Relaxed structures from a DFT study of SiH2I2 adsorbed on Ni/Si-terminated NiSi(010) (axes b < a < c)

They can include metastable forms and reference structures, such as a clean host or a free molecule. Learned potentials proposed many of the starting structures, and made any amorphous part.

A slab (H2I2Ni40Si41), relaxed in rev-vdW-DF2 with the first 32 atoms held:
85
Lattice="11.2008 0 0 -5.6004 10.3126 0 0 0 22.5" pbc="T T F"
Ni 1.742 0.04 6
Ni 7.342 0.04 6
Si -0.473 0.931 6
Si 5.128 0.931 6
Ni 1.058 2.618 6
Ni 6.659 2.618 6
Si 3.273 3.509 6
Si 8.873 3.509 6
Ni 1.742 5.196 6
Ni 7.343 5.196 6
Si -0.473 6.087 6
Si 5.128 6.087 6
Ni 1.058 7.774 6
Ni 6.659 7.774 6
Si -2.328 8.666 6
Si 3.273 8.666 6
Si 2.328 1.647 7.682
Si 7.928 1.647 7.682
Ni -1.058 2.538 7.682
Ni 4.542 2.538 7.682
Si 0.473 4.225 7.682
Si 6.073 4.225 7.682
Ni -1.742 5.117 7.682
Ni 3.858 5.117 7.682
Si -3.273 6.803 7.682
Si 2.328 6.803 7.682
Ni -1.058 7.695 7.682
Ni 4.542 7.695 7.682
Si 0.473 9.382 7.682
Si 6.073 9.382 7.682
Ni -1.742 10.273 7.682
Ni 3.858 10.273 7.682
Si 5.164 0.941 9.305
Ni 1.029 2.624 9.339
Ni 6.677 2.633 9.326
Si 3.232 3.518 9.314
Si 5.156 6.104 9.331
Si -2.374 8.679 9.325
Ni 7.365 0.049 9.365
Ni 1.705 0.067 9.404
Si -0.505 0.936 9.383
Si 8.899 3.496 9.375
Ni 1.736 5.206 9.366
Ni 7.372 5.198 9.355
Si -0.46 6.066 9.36
Ni 1.065 7.784 9.388
Ni 6.649 7.795 9.365
Si 3.286 8.684 9.361
Ni 3.847 0.007 10.936
Ni 4.535 2.55 10.916
Si 7.911 1.639 11.048
Si 2.329 1.733 11.043
Si 6.082 4.2 10.994
Ni 3.891 5.121 10.965
Si -3.236 6.787 11.034
Si 2.368 6.795 11.037
Ni -1.082 7.699 10.955
Ni 4.525 7.697 11.048
Si 0.391 9.43 10.988
Ni -1.083 2.507 11.128
Si 0.494 4.144 11.07
Ni -1.712 5.08 11.067
Si 6.04 9.379 11.086
Ni 3.879 10.28 11.13
Ni 1.807 0.102 12.497
Ni 7.225 0.095 12.549
Ni 1.79 5.223 12.544
Ni 1.004 7.838 12.46
Ni 6.583 2.638 12.575
Ni 7.339 5.207 12.553
Si 5.247 6.041 12.582
Si -0.36 6.089 12.587
Ni 6.705 7.801 12.572
Si -2.361 8.676 12.618
Si 3.103 8.685 12.648
Si 5.083 0.916 12.676
Ni 1.206 2.705 12.748
Si 3.363 3.52 12.657
Si 8.726 3.458 12.691
Si -0.329 0.947 12.755
I 4.053 8.263 15.037
Si 10.395 0.952 15.064
I 0.164 3.429 15.091
H 9.062 1.133 15.712
H 0.214 0.401 15.997
